aqueous conversion of [Co(NO2)(H2O)4]⁺ (distorted octahedral, quartet, ligand bound by 2 O) to [Co(NO2)(H2O)5]⁺ (octahedral, quartet, ligand bound by 1 N), balanced by liquid water; ligand, in any protonation state: nitrite by r2SCAN-D4/SMD//B3LYP-D4 with no outer waters (remark: not checked against measurements) => standard ΔG at 25 °C 2.0 kJ/mol
aqueous conversion of [In(C8H5O4)(OH)(H2O)4]⁺ (octahedral, singlet, ligand bound by 1 carboxyl O, protonated at carboxyl O) to [In(C8H4O4)(H2O)5]⁺ (pentagonal bipyramidal, singlet, ligand bound by 2 carboxyl O), balanced by liquid water; ligand, in any protonation state: phthalate by r2SCAN-D4/SMD//B3LYP-D4 with no outer waters (remark: not checked against measurements) => standard ΔG at 25 °C 5.5 kJ/mol
the aqueous conversion of [Cu(C6H12NO4)(H2O)] (roughly tetrahedral, singlet, ligand bound by 1 alcohol OH, 1 amine N and 1 carboxyl O, protonated at alcohol O and coordinated alcohol O) to [Cu(C6H12NO4)(H2O)2] (tetrahedral, singlet, ligand bound by 1 amine N and 1 carboxyl O, protonated at alcohol O ×2), balanced by liquid water; ligand, in any protonation state: bicinate by r2SCAN-D4/SMD//B3LYP-D4 with no outer waters (remark: not checked against measurements) => standard ΔG at 25 °C 23.7 kJ/mol
aqueous conversion of [Cu(NO3)2(H2O)2]⁻ (tetrahedral, singlet, ligand bound by 2 O) to [Cu(NO3)2(H2O)]⁻ (T-shaped, singlet, ligand bound by 2 O), balanced by liquid water; ligand, in any protonation state: nitrate by ωB97M-V/SMD//B3LYP-D4 with no outer waters (remark: not checked against measurements) => standard ΔG at 25 °C -6.3 kJ/mol
aqueous conversion of [Ce(C4H4O6)(H2O)6]²⁺ (square antiprismatic, singlet, ligand bound by 1 alcohol O and 1 carboxyl O, protonated at alcohol O and carboxyl O) to [Ce(C4H4O6)(H2O)7]²⁺ (tricapped trigonal prismatic, singlet, ligand bound by 1 alcohol O and 1 carboxyl O, protonated at alcohol O and carboxyl O), balanced by liquid water; ligand, in any protonation state: L-tartrate by ωB97M-V/SMD//B3LYP-D4 with no outer waters (remark: not checked against measurements) => standard ΔG at 25 °C 9.4 kJ/mol
aqueous conversion of [Cu(CHN4)(H2O)2] (T-shaped, singlet, ligand bound by 1 ring N) to [Cu(CHN4)(H2O)] (linear, singlet, ligand bound by 1 ring N), balanced by liquid water; ligand, in any protonation state: tetrazolate by ωB97M-V/SMD//B3LYP-D4 with no outer waters (remark: not checked against measurements; a structure keeps a stray imaginary mode) => standard ΔG at 25 °C -6.6 kJ/mol
aqueous conversion of [RuO2F2(H2O)] (trigonal bipyramidal, triplet) to [RuOF2(OH)2(H2O)] (octahedral, singlet), balanced with H2O(l) by r2SCAN-D4/SMD//B3LYP-D4 with no outer waters (remark: not checked against measurements) => standard ΔG at 25 °C 15.6 kJ/mol
aqueous conversion of C6H6O7²⁻ (singlet, closed by a hydrogen bond from an acidic OH to another of its oxygens, protonated at alcohol O and carboxyl O) to C6H6O7²⁻ (singlet, protonated at alcohol O and carboxyl O), ligand, in any protonation state: citrate by LC-ωPBE-D3(BJ)/SMD//B3LYP-D4 with no outer waters (remark: not checked against measurements) => standard ΔG at 25 °C 26.5 kJ/mol
aqueous conversion of [As(C2O4)(OH)] (trigonal pyramidal, singlet, ligand bound by 2 carboxyl O) to [As(C2HO4)(OH)2] (trigonal pyramidal, singlet, ligand bound by 1 carboxyl O, protonated at carboxyl O), balanced by liquid water; ligand, in any protonation state: oxalate by ωB97M-V/SMD//B3LYP-D4 with no outer waters (remark: not checked against measurements) => standard ΔG at 25 °C 13.3 kJ/mol
change from octahedral [VCl5(H2O)] (S = 0) to trigonal bipyramidal [VCl5] (S = 0) in aqueous medium, balanced with H2O(l) by ωB97M-V/SMD//B3LYP-D4 with no outer waters (remark: not checked against measurements) => standard ΔG at 25 °C 14.8 kJ/mol
aqueous conversion of [NbO(C5H7O2)(OH)2(H2O)] (distorted octahedral, singlet, ligand bound by 2 carbonyl O) to [NbO(C5H7O2)(OH)2] (square pyramidal, singlet, ligand bound by 2 carbonyl O), balanced by liquid water; ligand, in any protonation state: acetylacetonate by r2SCAN-D4/SMD//B3LYP-D4 with no outer waters (remark: not checked against measurements) => standard ΔG at 25 °C 11.0 kJ/mol
aqueous conversion of [Si(C3H2O4)2(OH)(H2O)]⁻ (octahedral, singlet, ligand bound by 4 carboxyl O) to [Si(C3H2O4)(C3H3O4)(OH)2]⁻ (trigonal bipyramidal, singlet, ligand bound by 3 carboxyl O, protonated at carboxyl O), balanced by liquid water; ligand, in any protonation state: malonate by PBE0-D3(BJ)/SMD//B3LYP-D4 with no outer waters (remark: not checked against measurements) => standard ΔG at 25 °C -18.1 kJ/mol
aqueous conversion of [Fe(C5H9NO2)(OH)(H2O)4]²⁺ (octahedral, sextet, ligand bound by 1 carboxyl O, protonated at amine N) to [Fe(C5H9NO2)(OH)(H2O)3]²⁺ (octahedral, sextet, ligand bound by 2 carboxyl O, protonated at amine N), balanced by liquid water; ligand, in any protonation state: L-prolinate by ωB97M-V/SMD//B3LYP-D4 with no outer waters (remark: not checked against measurements) => standard ΔG at 25 °C 14.4 kJ/mol
aqueous conversion of [In(C7H5O3)(OH)(H2O)4]⁺ (octahedral, singlet, ligand bound by 1 carboxyl O, protonated at phenolic O) to [In(C7H5O3)(OH)(H2O)3]⁺ (octahedral, singlet, ligand bound by 2 carboxyl O, protonated at phenolic O), balanced by liquid water; ligand, in any protonation state: salicylate by LC-ωPBE-D3(BJ)/SMD//B3LYP-D4 with no outer waters (remark: not checked against measurements) => standard ΔG at 25 °C 0.4 kJ/mol
the aqueous conversion of [WO2(O2)(OH)]⁻ (roughly trigonal bipyramidal, singlet, ligand bound by 2 O) to [WO2(O2)(OH)(H2O)]⁻ (octahedral, singlet, ligand bound by 2 O), balanced by liquid water; ligand, in any protonation state: peroxide by ωB97M-V/SMD//B3LYP-D4 with no outer waters (remark: not checked against measurements) => standard ΔG at 25 °C 19.9 kJ/mol
aqueous conversion of [Zn(C2H3O2)(OH)(H2O)3] (trigonal bipyramidal, singlet, ligand bound by 1 carboxyl O) to [Zn(C2H3O2)(OH)(H2O)] (tetrahedral, singlet, ligand bound by 2 carboxyl O), balanced by liquid water; ligand, in any protonation state: acetate by r2SCAN-D4/SMD//B3LYP-D4 with no outer waters (remark: not checked against measurements) => standard ΔG at 25 °C 12.7 kJ/mol